First-principles data

r2SCAN run on Ti3O (R32, no. 155), at 2 GPa finished: density of states within about 0.4 eV of the Fermi level = 0.668 states/eV per atom
SOGGA11 run on Sc4NiIn3 (P4/mmm, no. 123), spins alternating (110) planes finished: density of states within about 0.4 eV of the Fermi level = 0.798 states/eV per atom, largest spin moment on one atom = 0.000 μB, energy relative to the ferromagnetic start = 33.37 meV per Ni atom
vdW-DF3-opt2 run on YSc3Pd8Cu4 (Immm, no. 71) finished: density of states within about 0.4 eV of the Fermi level = 0.323 states/eV per atom
v2-sregTM run on CoPd7B4 (Amm2, no. 38) finished: density of states within about 0.4 eV of the Fermi level = 0.494 states/eV per atom, spin polarisation near the Fermi level = -16.09 %, largest spin moment on one atom = 0.987 μB